[BEEF-vdW on rev-vdW-DF2 geometries] clean Cu(111) single-crystal surface, ordered monolayer of the thiol C11H25NS (R-SH → RS* + ½ H2, R = 11-aminoundecyl) (remark: this kind of calculation missed its lab check; without the metal adatoms that real thiolates bind): energetically most favorable coverage on a per-molecule basis (out of 3.64, 4.55 and 5.21) = 4.55 molecules/nm²
[BEEF-vdW on rev-vdW-DF2 geometries] uncoated Cu2O(111) substrate, ordered monolayer of the thiol C11H24S (R-SH → RS* + H*, R = undecyl, H* on a surface anion) (remark: this kind of calculation missed its lab check; a non-stoichiometric surface may be more stable; at one density or more, the molecules pull a cation off the surface, and may etch it; at one density or more, includes a rearrangement of the surface): grafting density σ with the lower energy per molecule (tested at 3.23 and 4.84) = 3.23 molecules/nm²
[optB88-vdW on rev-vdW-DF2 geometries] hydroxylated α-Al2O3(0001) surface with 15.3 bridging OH groups per nm², ordered monolayer of the silanetriol C2H8O3Si (O-H* + R-Si(OH)3 → O-Si(OH)2R* + H2O, R = ethyl) (remark: this kind of calculation missed its lab check; the silanes aren't cross-linked): grafting density σ with the lower energy per molecule (tested at 3.41 and 5.11) = 3.41 molecules/nm²
[BEEF-vdW on rev-vdW-DF2 geometries] bare monoclinic ZrO2(-111), ordered monolayer of the carboxylic acid C13H26O2 (R-COOH → RCOO* + H*, R = dodecyl, H* on a surface anion) (remark: this kind of calculation missed its lab check): grafting density σ with the lower energy per molecule (tested at 2.25 and 4.51) = 2.25 molecules/nm²
[BEEF-vdW on rev-vdW-DF2 geometries] TiO2(101) (anatase, clean surface), ordered monolayer of the phosphonic acid C11H25O4P (R-PO(OH)2 → RPO3H* + H*, R = 11-hydroxyundecyl, H* on a surface anion) (remark: this kind of calculation missed its lab check; at one density or more, protons moved, so the layer isn't quite the equation's product): energetically most favorable coverage on a per-molecule basis (out of 2.58, 3.45 and 5.17) = 3.45 molecules/nm²
[BEEF-vdW on rev-vdW-DF2 geometries] clean Mo(110) single-crystal surface, ordered monolayer of the phosphonic acid C8H19O3P (R-PO(OH)2 → RPO3* + H2, R = octyl) (remark: this kind of calculation missed its lab check): energetically most favorable coverage on a per-molecule basis (out of 3.58, 4.09 and 4.77) = 3.58 molecules/nm²
[optB88-vdW on rev-vdW-DF2 geometries] unmodified HfO2(-111) in the monoclinic phase, ordered monolayer of the thiol C7H8S (R-SH → RS* + H*, R = benzyl, H* on a surface anion) (remark: this kind of calculation missed its lab check; at one density or more, protons moved, so the layer isn't quite the equation's product): grafting density σ with the lower energy per molecule (tested at 2.29 and 4.58) = 2.29 molecules/nm²
[optB88-vdW on rev-vdW-DF2 geometries] unmodified WO3(001) in the monoclinic phase, ordered monolayer of the carboxylic acid C19H38O2 (R-COOH → RCOO* + H*, R = octadecyl, H* on a surface anion) (remark: this kind of calculation missed its lab check; at one density or more, protons moved, so the layer isn't quite the equation's product): grafting density σ with the lower energy per molecule (tested at 1.84 and 3.69) = 3.69 molecules/nm²
[rev-vdW-DF2] α-cristobalite SiO2(101) with 4.9 single silanols per nm², ordered monolayer of the silanetriol C11H26O4Si (O-H* + R-Si(OH)3 → O-Si(OH)2R* + H2O, R = 11-hydroxyundecyl) (remark: this kind of calculation missed its lab check; the silanes aren't cross-linked): grafting density σ with the lower energy per molecule (tested at 2.45 and 4.9) = 4.90 molecules/nm²
[r2SCAN+rVV10 on rev-vdW-DF2 geometries] clean Ru(0001) single-crystal surface, ordered monolayer of the alcohol C8H18O (R-OH → RO* + ½ H2, R = octyl) (remark: this kind of calculation missed its lab check): energetically most favorable coverage on a per-molecule basis (out of 3.97, 4.54 and 5.29) = 4.54 molecules/nm²
[r2SCAN+rVV10 on rev-vdW-DF2 geometries] clean W(110) single-crystal surface, ordered monolayer of the amine C6H7N (R-NH2 → RNH2*, R = phenyl) (remark: this kind of calculation missed its lab check): energetically most favorable coverage on a per-molecule basis (out of 3.54, 4.04 and 4.72) = 4.04 molecules/nm²
[r2SCAN+rVV10 on rev-vdW-DF2 geometries] clean Ta(110) single-crystal surface, ordered monolayer of the carboxylic acid C9H18O2 (R-COOH → RCOO* + ½ H2, R = octyl) (remark: this kind of calculation missed its lab check; at one density or more, a carboxylate has bent over, and binds through its carbon too): energetically most favorable coverage on a per-molecule basis (out of 3.72, 4.35 and 5.21) = 3.72 molecules/nm²
[BEEF-vdW on rev-vdW-DF2 geometries] uncoated TiN(100) substrate, ordered monolayer of the phosphonic acid C8H19O3P (R-PO(OH)2 → RPO3* + H2, R = octyl) (remark: this kind of calculation missed its lab check): energetically most favorable coverage on a per-molecule basis (out of 3.2, 3.74 and 4.48) = 3.20 molecules/nm²
[BEEF-vdW on rev-vdW-DF2 geometries] bare Au(111), ordered monolayer of the carboxylic acid C19H38O2 (R-COOH → RCOO* + ½ H2, R = octadecyl) (remark: this kind of calculation missed its lab check; without the herringbone reconstruction): energetically most favorable coverage on a per-molecule basis (out of 3.92, 4.58 and 5.49) = 4.58 molecules/nm²
[r2SCAN+rVV10 on rev-vdW-DF2 geometries] clean Co(0001) single-crystal surface, ordered monolayer of the phosphonic acid C4H11O3P (R-PO(OH)2 → RPO3H* + ½ H2, R = butyl) (remark: this kind of calculation missed its lab check): energetically most favorable coverage on a per-molecule basis (out of 3.17, 3.81 and 4.76) = 4.76 molecules/nm²